Computed values

Within learned potential, on a structure that it relaxed and DFT didn't, the (102) face of CuLaOSe (space group No. 129) is found to have an adsorption energy of CO by a learned potential, which relaxed the structure of -0.43 eV.